| formula | space group | system | theory | remark | density of states within about 0.2 eV of the Fermi level [states/eV per atom] |
|---|---|---|---|---|---|
| cobalt nickel tin silicide (CoNiSnSi) | P4mm | -1.5% equibiaxial strain in (001) | DFT (PBE) | doubtful | 0.636 |